First-principles data

Q: What does r2SCAN meta-GGA give for rhombohedral BiNb₂O₆ (R3, #146)?
A: The volume is 13.9 A^3/atom.

Task: estimate the r2SCAN meta-GGA result for tetragonal TiNi₆Pt₄ZnAl₈ (P4mm, #99).
Answer: ρ_calc 9.44 g cm⁻³, ΔE vs. competing phases 36 meV/atom, crystal binding energy relative to isolated atoms 5.05 eV per atom and electronic DOS g(EF) 0.47 per eV per atom

Task: estimate the r2SCAN meta-GGA result for triclinic Pb₅HfSi₄O₁₅ (P1, #1).
Answer: bulk modulus B 39 GPa

Task: estimate the r2SCAN+rVV10 result for monoclinic KInGe₄Se₉S (C2, #5).
Answer: ρ_calc 3.48 g cm⁻³, ΔE vs. competing phases 40 meV/atom and crystal binding energy relative to isolated atoms 3.41 eV per atom

Task: estimate the DD-r2SCANH with spin-orbit coupling result for orthorhombic Ti₁₂GeW₂O₃₂ (Fmmm, #69).
Answer: calculated Eg 3.70 eV

Task: estimate the r2SCAN meta-GGA result for MnRu3 (P63/mmc).
Answer: net magnetic moment μ 0.29 μ_B/atom

Q: What does r2SCAN meta-GGA give for rhombohedral HfV₄O₁₂ (R3̄, #148)?
A: The volume is 16.2 A^3/atom.

Q: What does r2SCAN meta-GGA give for hexagonal RbSc₁₅O₄ (P6₃/mmc, #194)?
A: The elastic shear modulus is 49 GPa and the Young's modulus is 119 GPa.

Q: What does r2SCAN meta-GGA give for orthorhombic Ba₁₆PbPt₇O₂₄ (Amm2, #38)?
A: The volume is 17.9 A^3/atom.

Q: What does r2SCANh give for triclinic CuInZr₂S₆ (P1̄, #2)?
A: The calculated Eg is 1.51 eV.

Task: estimate the r2SCAN meta-GGA result for the (010) surface plane of monoclinic Li₇AlNb₂O₁₀ (P2/c, #13).
Answer: surface energy σ 0.86 J m-2

Task: estimate the the study of a defect (r2SCAN+rVV10, against HSE06's band edges) result for Hᵢ in triclinic ReTeSe (P1̄, #2).
Answer: defect formation energy at mid-gap under the most favorable growth conditions 1.46 eV

Q: What does r2SCAN meta-GGA give for the (203̄) surface plane of monoclinic Y₆Mg₆N₄Se₇Br₂F₂ (C2/m, #12)?
A: The non-dissociative H₂ adsorption energy with the r2SCAN functional is -0.15 eV.

Q: What does r2SCAN meta-GGA give for Heᵢ in C14 YRu₂ (remark: in a cell of 12 atoms)?
A: The He binding energy (one added atom) is -2.80 eV and the change in cell volume induced by one extra helium atom is 6.4 Å³.

Q: What does the study of adsorption in HSE06+D4 (starting from r2SCAN+rVV10's structures) give for the (13̄2) surface plane of triclinic TiZnAl₅As₇ (P1, #1) (remark: on one of two sides that nearly tie)?
A: The ΔE_H* (HSE06+D4) is -0.64 eV.

Task: estimate the r2SCAN meta-GGA result for rhombohedral BaHf(BO₃)₂ (R3̄c, #167).
Answer: ρ_calc 5.54 g cm⁻³, ΔE vs. competing phases -39 meV/atom and crystal binding energy relative to isolated atoms 6.98 eV per atom

Q: What does HSE06 hybrid DFT give for orthorhombic CaNb₂O₄ (Cmm2, #35)?
A: The calculated Eg is 2.08 eV.

Q: What does r2SCAN+rVV10 give for rhombohedral VSb₂I₂ (R3̄m, #166)?
A: The volume is 34.0 A^3/atom.

Task: estimate the r2SCAN+U result for orthorhombic Ni₄GeO₆ (Pmma, #51).
Answer: ΔHf -1.41 eV per atom

Q: What does r2SCAN meta-GGA give for tetragonal LiMgOF (P4/nmm, #129)?
A: The ρ_calc is 3.14 g cm⁻³, the ΔE vs. competing phases is 28 meV/atom and the crystal binding energy relative to isolated atoms is 4.80 eV per atom.

Task: estimate the HSE06 hybrid DFT result for rhombohedral Al₂OSe₂ (R3̄m, #166).
Answer: calculated Eg 4.29 eV

Task: estimate the r2SCAN+rVV10 result for triclinic FeW₄(N₂)₂(N₃)₂₂Br (P1, #1).
Answer: net magnetic moment μ 0.00 μ_B/atom

Q: What does HSE06 hybrid DFT give for tetragonal NaHg₂GaSe₄ (I4̄, #82)?
A: The net magnetic moment μ is 0.00 μ_B/atom.

As measured, Mo (Im-3m) has a density of 10.2 g/cm³ (cubic) and a cohesive energy of 157 kcal/mol (300 K).
Q: What does r2SCAN meta-GGA give for body-centered cubic molybdenum?
A: The ρ_calc is 10.19 g cm⁻³, the ΔE vs. competing phases is 2 meV/atom, the crystal binding energy relative to isolated atoms is 5.63 eV per atom and the electronic DOS g(EF) is 0.55 per eV per atom.

Q: What does r2SCAN meta-GGA give for the (001) surface plane of tetragonal Ir₂Ga (P4/mmm, #123)?
A: The surface energy σ is 1.64 J m-2.

Task: estimate the vdW-DF-cx result for cubic K₂Pb₂O₃ (I2₁3, #199).
Answer: ΔHf -1.32 eV per atom

Q: What does r2SCAN+rVV10 give for monoclinic CsSc₂₁Te₃₂ (C2/m, #12)?
A: The ρ_calc is 4.61 g cm⁻³, the ΔE vs. competing phases is 70 meV/atom and the crystal binding energy relative to isolated atoms is 4.52 eV per atom.

Q: What does HSE06 hybrid DFT give for monoclinic Rb₁₂Zn₁₇GeS₂₄ (C2, #5)?
A: The calculated Eg is 2.55 eV.

Task: estimate the r2SCAN, with faces that a learned potential relaxed and DFT didn't result for hexagonal MgPt₂O₄(OH)F (P6₃/m, #176).
Answer: formation energy of a 5 nm nanoparticle from MLIP-relaxed slabs (no DFT relaxation) -1.279 eV per atom

Q: What does RPBE give for triclinic Mg₁₄Rh₆IrCu₂₁ (P1, #1) (remark: +2.09 eV and +2.18 eV on other faces)?
A: The adsorption energy of atomic carbon at the GGA-RPBE level is 2.71 eV.

Task: estimate the G0W0 with spin-orbit coupling result for trigonal LuAlS₃ (P3̄m1, #164).
Answer: calculated Eg 2.84 eV

Q: What does HSE06 hybrid DFT give for orthorhombic cesium hydrogen sulfide (CsSH) (Pnna, #52)?
A: The volume is 27.0 A^3/atom.